PBEsol+SOC predicts that Zr3Pb (P6_3/mmc) (fixed Zr3Ga cell) has an average DOS within approximately ±0.2 eV of the Fermi level of 0.754 states/eV per atom. HSE06 predicts that Ti3Rh2Pd (P4/mmm) has an average DOS within approximately ±0.2 eV of the Fermi level of 0.428 states/eV per atom, a spin polarisation near the Fermi level of 33.66 % and a largest local magnetic moment (spin contribution) of 0.920 Bohr magnetons. PBEsol gives NbVB8 (C2/m) (at 3 GPa) an average DOS within approximately ±0.2 eV of the Fermi level of 0.302 states/eV per atom. PBEsol predicts that CaAuSi (P4/nmm) (on the lattice of CaRhSi) has an average DOS within approximately ±0.2 eV of the Fermi level of 0.504 states/eV per atom, an unscreened plasma energy averaged over polarisation directions of 3.442 eV, an unscreened plasma energy in the basal plane of 3.833 eV, a Drude plasma frequency for light polarized along c of 2.482 eV, a direction-averaged ρλ of 17.55 10⁻¹⁶ Ω m² and a ρ0λ within the basal plane of 14.40 10⁻¹⁶ Ω m². SCAN predicts that NbCd3 (Pm-3m) has an average DOS within approximately ±0.2 eV of the Fermi level of 0.398 states/eV per atom and a Fermi-surface average of vF of 5.050 10⁵ m/s. r2SCAN predicts that Cu4SSeTe2 (P3m1) (+3% isotropic strain within the (10-10) plane) has an average DOS within approximately ±0.2 eV of the Fermi level of 0.732 states/eV per atom, a strain energy Es of 7.904 meV atom⁻¹ and an average in-plane stress (σxx + σyy)/2 (tensile > 0) of 1.940 GPa. MS-B86bl predicts that Mn2AuGe (P4/mmm) has an average DOS within approximately ±0.2 eV of the Fermi level of 0.570 states/eV per atom, a Fermi-surface average of vF of 4.317 10⁵ m/s, a spin polarisation near the Fermi level of -43.15 % and a largest local magnetic moment (spin contribution) of 3.955 Bohr magnetons. r²SCAN+D3(BJ)-ATM+SOC predicts that VSn2S3Se3 (R3) has an average DOS within approximately ±0.2 eV of the Fermi level of 0.282 states/eV per atom. r²SCAN-L predicts that titanium digermanide (TiGe2) (P6_222) has an average DOS within approximately ±0.2 eV of the Fermi level of 0.469 states/eV per atom. r²SCAN+SOC predicts that TaW3Mo4 (Pmmm) (remark: doubtful) has an average DOS within approximately ±0.2 eV of the Fermi level of 0.459 states/eV per atom. PBEsol predicts that W2IrRh (P4/mmm) has an average DOS within approximately ±0.2 eV of the Fermi level of 0.474 states/eV per atom, a Fermi-surface average of vF of 6.848 10⁵ m/s, a Hill-averaged shear modulus GH of 188.4 GPa, a Hill-averaged Young's modulus of 477.5 GPa, a single-crystal elastic constant C11 of 690.5 GPa and a single-crystal elastic constant C12 of 106.6 GPa. PBEsol gives SrCo2Pb2 (I4/mmm) (fixed SrCo2Sn2 cell) an average DOS within approximately ±0.2 eV of the Fermi level of 0.748 states/eV per atom. PBEsol predicts that Cu3AsS4 (P-43m) (+2.4% biaxial strain in the (001) plane, other dimensions held) has an average DOS within approximately ±0.2 eV of the Fermi level of 0.383 states/eV per atom, a strain energy Es of 10.97 meV atom⁻¹ and an average in-plane stress (σxx + σyy)/2 (tensile > 0) of 3.919 GPa. HISS gives 1T-PdSe2 (P-3m1) (+1.5% shear strain between [0001] and [1-100]) an average DOS within approximately ±0.2 eV of the Fermi level of 0.257 states/eV per atom, a Fermi-surface average of vF of 4.515 10⁵ m/s, a strain energy Es of 0.327 meV atom⁻¹ and a shearing stress of 0.397 GPa. TPSS gives GeSn (Pmma) (fixed SiSn cell) an average DOS within approximately ±0.2 eV of the Fermi level of 0.070 states/eV per atom. r2SCAN predicts that Cu2HgGeSe2Te2 (Fmm2) (+0.8% isotropic strain within the (010) plane) has an average DOS within approximately ±0.2 eV of the Fermi level of 0.088 states/eV per atom, a strain energy Es of 1.051 meV atom⁻¹ and an average in-plane stress (σxx + σyy)/2 (tensile > 0) of 0.790 GPa. optB88-vdW predicts that ZrPd2In (P6_3/mmc) has an average DOS within approximately ±0.2 eV of the Fermi level of 0.659 states/eV per atom. PBEsol gives Ca3CoC4 (C2/m) (-1% isotropic strain within the (100) plane) an average DOS within approximately ±0.2 eV of the Fermi level of 0.314 states/eV per atom, a strain energy Es of 0.789 meV atom⁻¹ and an average in-plane stress (σxx + σyy)/2 (tensile > 0) of -0.876 GPa. HSE06 predicts that ScZnGaAl (Pmmm) has an average DOS within approximately ±0.2 eV of the Fermi level of 0.236 states/eV per atom, a Fermi-surface average of vF of 9.513 10⁵ m/s, a Hill-averaged shear modulus GH of 69.12 GPa, a Hill-averaged Young's modulus of 163.7 GPa, a ν (Hill average) of 0.184 and an aggregate compressional wave velocity VP of 5.920 km/s. PBEsol gives Sr2BiBr2 (I4/mmm) (remark: doubtful) an average DOS within approximately ±0.2 eV of the Fermi level of 0.519 states/eV per atom. PBEsol gives SnGeSi (P3m1) (-1% isotropic strain within the (0001) plane) an average DOS within approximately ±0.2 eV of the Fermi level of 0.054 states/eV per atom, a strain energy Es of 2.327 meV atom⁻¹ and an average in-plane stress (σxx + σyy)/2 (tensile > 0) of -1.465 GPa. r2SCAN gives La2AuAg3 (Pmm2) (at 1 GPa) an average DOS within approximately ±0.2 eV of the Fermi level of 0.787 states/eV per atom. HSE06+D3(BJ) gives TiSTe (P-6m2) (at 4.5 GPa) an average DOS within approximately ±0.2 eV of the Fermi level of 0.483 states/eV per atom, a spin polarisation near the Fermi level of 20.64 % and a largest local magnetic moment (spin contribution) of 0.098 Bohr magnetons. rev-vdW-DF2 predicts that La2ScZrP4 (P2/m) has an average DOS within approximately ±0.2 eV of the Fermi level of 0.261 states/eV per atom. MS2 predicts that Y2NO (R-3m) (fixed Sc2NO cell) has an average DOS within approximately ±0.2 eV of the Fermi level of 0.188 states/eV per atom and a Fermi-surface average of vF of 9.933 10⁵ m/s. r²SCAN+SOC predicts that Zr2InGa (P4/mmm) has an average DOS within approximately ±0.2 eV of the Fermi level of 0.617 states/eV per atom. r2SCAN predicts that TiNiSi4 (R-3m) (+0.75% axial strain in the [11-20] direction) has an average DOS within approximately ±0.2 eV of the Fermi level of 0.326 states/eV per atom, a strain energy Es of 0.450 meV atom⁻¹ and a uniaxial stress (tension positive) of 1.276 GPa. OFR2 predicts that HfZr2Ru3 (P4/mmm) (-4.5% axial strain in the [001] direction) has an average DOS within approximately ±0.2 eV of the Fermi level of 0.315 states/eV per atom, a strain energy Es of 38.10 meV atom⁻¹ and a uniaxial stress (tension positive) of -15.99 GPa. HSE06 gives SiSn (P3m1) an average DOS within approximately ±0.2 eV of the Fermi level of 0.146 states/eV per atom. PBEsol+SOC predicts that NiPtGe (F-43m) (fixed PdPtGe cell) has an average DOS within approximately ±0.2 eV of the Fermi level of 0.656 states/eV per atom and a largest local magnetic moment (spin contribution) of 0.001 Bohr magnetons. HSE06 predicts that HfTiW (Imma) has an average DOS within approximately ±0.2 eV of the Fermi level of 1.307 states/eV per atom. r²SCAN-L gives hafnium nickel stannide (HfNiSn) (P6_3/mmc) an average DOS within approximately ±0.2 eV of the Fermi level of 0.862 states/eV per atom.